formula & space group & case & functional & remark & result \\
\hline
Cu (111), bare & - & bis(cyclopentadienyl)cobalt adsorbed on a full inhibitor layer of acetic acid (bound by AcOH → C2H3O2* + ½ H2; 6.7 per nm²), less one molecule per cell,, 1.48 nm² cell, gas at 10 Pa & transition-state theory on r2SCAN+rVV10 & not checked against measurements; with estimated vibrations & common logarithm of the fraction of sites occupied by the intact molecule at equilibrium at 250 °C, disregarding reactions -5.6 \\
Mo(CO)6 adsorbed on 4H-SiC(0001), with one OH on each top Si atom & - & coverage 1.02 per nm², intact & HSE06-D3//r2SCAN+rVV10 & not checked against measurements; an idealized termination & E$_{slab}$+ads − E$_{slab}$ − E$_{ads}$,free -0.45 eV \\
aqueous conversion of [VOF2(OH)(H2O)2] (distorted octahedral, singlet) to [VOF2(OH)] (tetrahedral, singlet) & - & balanced by liquid water & r2SCAN-D4/SMD//B3LYP-D4 with no outer waters & not checked against measurements & standard Gibbs free energy change at 25 °C 5.3 kJ/mol \\
α-cristobalite SiO2(101) with 4.9 Si-H per nm² & - & reaction Si-H* + HfCl4 → Si-Cl* + HfHCl3, 1.63 nm² cell, gas at 10 Pa & transition-state theory on ωB97M-V//r2SCAN+rVV10 & r2SCAN+rVV10 missed its lab check on sticking probabilities & log10 of the site-normalized net reaction rate in s⁻¹ at 150 °C, with competing channels neglected -8.4; log10 of the site-normalized net reaction rate in s⁻¹ at 250 °C, with competing channels neglected -6.9; log10 of the site-normalized net reaction rate in s⁻¹ at 350 °C, with competing channels neglected -5.9; log10 of the site-normalized net reaction rate in s⁻¹ at 450 °C, with competing channels neglected -5.1 \\
the aqueous cleavage of the Sn-O bond of Sn(CH3)(OH)2-OSn(OH)2CH3 (a cluster model of a tin-oxo resist) by two HF & - & 3 further explicit waters, etchant at 1 mol/L, its parts already together, a path on which the metal first binds the new group & ωB97M-V/C-PCM//B3LYP-D4 & this method missed its lab check; includes the metal's uptake of water; the metal may hold too few waters; forms with a further bridge, which can be much lower, were left out & reactant-complex free energy at 25 °C, referenced to the free reactants -23.6 kJ/mol; ΔG$_{TS1}$ relative to the sum of the isolated reactants (Sn–F bond making, T = 25 °C) 11.2 kJ/mol; Gibbs energy change at 25 °C from the separated reactants to the first intermediate (bond uncleaved, metal bearing a new group other than water) -12.9 kJ/mol; relative Gibbs energy ΔG of INT2 (bond uncleaved, incoming non-water group bound to the metal, 25 °C, separated reactants as zero) -55.4 kJ/mol; Gibbs free energy of the third intermediate (bond intact, new non-water ligand on the metal) relative to the separated reactants at 25 °C -84.5 kJ/mol; ΔG(TS4) vs. separated reactants (3 H transfers, 25 °C) -38.5 kJ/mol \\
monoclinic hafnia & P2$_{1}$/c, no. 14 & tungsten-vacancy pair (WHf–VHf), in its lowest form at each charge & DD-r2SCAN & the supercell may bias an open shell's anisotropy; not checked against measurements & lowest principal elastic dipole moment at charge -3 and E$_{F}$ = E$_{v}$ (positive sign: defect expands the lattice) -2.6 eV; intermediate principal value of the elastic dipole tensor (positive = expansive) for charge state -3, Fermi level at the VBM -1.5 eV; largest eigenvalue of the defect force-dipole tensor at charge -3, with the Fermi level at the valence band edge (positive when the defect expands the lattice) 13.3 eV \\
CH$_{3}$C* dissociation to CH$_{2}$C* + H* on the Ti$_{5}$Si$_{3}$(0001) surface exposing both Si and Ti & - & - & rev-vdW-DF2 & not checked against measurements; the program warned about an electronic state & reaction energy relative to isolated adsorbed species, without coadsorbate interactions -0.75 eV \\
ZnInGaO4 & R3m & W on Ga's site, ordered model, charge +3, no free-carrier scattering, 1e20 defects/cm³, 300 K, relaxation-time approximation & HSE06 (partly with r2SCAN force constants) + T-matrix and Boltzmann transport & the same calculation in r2SCAN missed its lab check on dopants that give free carriers; the defect's scattering is probably a little low; the real, disordered material conducts heat much less well & frequency below which phonons carry 50% of the heat 1.3 THz; phonon mean free path at 50% cumulative thermal conductivity 230 nm \\
the gas-phase dissociative ionization e⁻ + MnOCl2 → MnOCl⁺ (rearranged) + Cl + 2 e⁻ & - & - & B2GP-PLYP-D3(BJ)//ωB97X-D3(BJ) & not checked against measurements; spin-contaminated; a ground state's spin is unsure & reaction threshold energy from thermochemistry at 0 K 12.17 eV \\
step Si$_{2}$H$_{6}$* + Cl* → SiH$_{3}$SiH$_{2}$* + HCl* on Mo(110) with a preadsorbed Cl coverage of 8.9 nm⁻² & - & 1.12 nm² cell & rev-vdW-DF2 & not checked against measurements; an adsorbed state may be short-lived & reaction energy relative to isolated adsorbed species, without coadsorbate interactions 0.61 eV \\
adatom of Cl on free-standing puckered monolayer GeS & - & - & r2SCAN+rVV10 & not checked against measurements & E^f[D^0] with Cl$_{2}$(g) as the reservoir -0.81 eV \\
polar o-phase (Pca21) Hf$_{0.5}$Zr$_{0.5}$O$_{2}$ (001) film with 3 layers of metal ions and vacuum on both sides & - & polar axis c, Hf and Zr in alternate planes, with 2 H2O taken up on each face and 1 × (H⁺ taken off on the positive face and H⁺ added on the negative face) per 26 Å² cell & LDA on r2SCAN+rVV10 geometries & not checked against measurements; sensitive to the arrangement of H & E$_{vac}$(P+ face) − E$_{vac}$(P− face) 0.44 eV \\
copper dialuminide (CuAl$_{2}$) & I4/mcm, no. 140 & substitutional chromium on the aluminum site (CrAl) & PBEsol & not checked against measurements & E$_{f}$ − E$_{f}$,min for Cr sites, Cu-rich limit bounded by zero native defect formation energy 0.00 eV; E$_{f}$ − E$_{f}$,min for Cr sites, Al-rich limit bounded by zero native defect formation energy 0.84 eV; E$_{f}$ − E$_{f}$,min for Cr sites at mid-range chemical potentials 0.17 eV \\
amorphous Al$_{2}$O$_{3}$ with 7.2 OH per 100 Å² of surface & - & reaction O-H* + AlMe3 → O-AlMe2* + CH4 (AlMe3 = trimethylaluminium) at a full inhibitor layer of acetic acid (bound by AcOH + OH* → C2H3O2* + H2O; 5.4 per nm²), 1.11 nm² cell, gas at 10 Pa & transition-state theory on optB88-vdW//r2SCAN+rVV10 & not checked against measurements; from a constrained structure, not a true saddle; one patch of a glass that a learned potential made; the reference layer relaxed to a lower form; the slab has a lower form; with estimated vibrations & log10 of the site-normalized net reaction rate in s⁻¹ at 150 °C, with competing channels neglected -2.2; log10 of the site-normalized net reaction rate in s⁻¹ at 250 °C, with competing channels neglected -1.5; log10 of the site-normalized net reaction rate in s⁻¹ at 350 °C, with competing channels neglected -1.5 \\
wurtzite GaN with 33.3% Sc on the cation sublattice & - & (0001) film at -2% biaxial strain, one quasi-random Ga32Sc16N48 cell, single domain & r²SCAN & the same calculation in r2SCAN+rVV10 missed its lab check & effective piezoelectric coefficient d$_{33}$,f of a clamped film along the film normal 3.55 pm/V \\
thermal ALD of Ru on Ru(0001) from Ru(C6H6)(chd), then CH3CH(CH3)OH & - & doses: 10 Pa for 2 s then 100 Pa for 10 s, with 5 s purges, chd: 1,3-cyclohexadiene & a mean-field microkinetic model on RPBE//rev-vdW-DF2 (worse than guessing on published processes) & this model missed its lab check; the model has no sink for the precursor's carbon, so any that stays limits growth; no growth of Ru; that may be false, as this functional puts deposition too far uphill & net growth per cycle (GPC) of Ru at 100 °C 0.00 atoms/nm²; net growth per cycle (GPC) of Ru at 200 °C 0.00 atoms/nm²; net growth per cycle (GPC) of Ru at 300 °C 0.00 atoms/nm²; net growth per cycle (GPC) of Ru at 400 °C 0.00 atoms/nm² \\
polar o-phase of ZrO$_{2}$ (Pca2₁) & - & (111) film at -2% biaxial strain, uniform polarization reversal with the polar and spacer layers swapping roles & HSE06 on r2SCAN+rVV10 geometries & not checked against measurements & ΔE$_{sw}$ (switching barrier) 28.7 meV per formula unit \\
gas-phase reaction CH2CHCHCH2 → CH2CHCCH + H2 & - & - & ωB97M-V//PBE0-D3(BJ) & not checked against measurements & Δ$_{r}$H(298 K) 185.2 kJ/mol \\
gaseous SiFClI & - & name: chlorofluoroiodosilyl radical & r2SCAN-D4//ωB97X-D3(BJ) & - & AIE 7.94 eV \\
rutile TiO2 with 1 Sr for Ti and 2 F for O in 16 formula units & - & lowest arrangement found, stress-free, space group P1 & HSE06 on r2SCAN+rVV10 geometries & not checked against measurements; the rutile cell can't hold a distortion that may lower it & calculated band gap 3.50 eV \\
dissociative electron attachment to gas-phase Fe(NO)$_{2}$ forming NO⁻ and Fe(NO) & - & - & CCSD(T)//ωB97X-D3(BJ) & not checked against measurements; a ground state's spin is unsure & reaction threshold energy from thermochemistry at 0 K 2.23 eV \\
4-formula-unit SrTiO$_{3}$ perovskite supercell with 1 Ba substituted for Sr & - & (001) film clamped to the lattice of SrRuO3, space group Pm & PBEsol & not checked against measurements; for one orientation of the dopants & strain energy E$_{strain}$ relative to the zero-stress cell 1.6 meV per formula unit; mean of the two in-plane principal stresses (tension taken as positive) -0.8 GPa; applied in-plane strain ε$_{∥}$ (biaxial, tensile > 0) -0.45 % \\
single V atom on freestanding 1H-phase MoS$_{2}$ monolayer with two S vacancies on opposite faces at nearest sites & - & - & rev-vdW-DF2 on r2SCAN+rVV10 geometries & the same calculation in r2SCAN+rVV10 missed its lab check & binding strength at the deepest site, measured from the isolated atom (positive if bound) 4.11 eV; transition-state energy for penetration relative to the free atom -1.78 eV; energy at the global minimum site vs. adatom on the pristine sheet -1.46 eV; transition-state energy of through-layer migration, adatom on the pristine layer as reference 0.88 eV \\
gaseous InClBr2 & - & name: dibromochloroindium & B2GP-PLYP-D3(BJ)//ωB97X-D3(BJ) & not checked against measurements & ionization energy without geometry relaxation 10.95 eV; AIE 10.29 eV; vertical EA 1.25 eV; electron affinity (adiabatic) 2.42 eV; vertical detachment energy of the anion 3.37 eV \\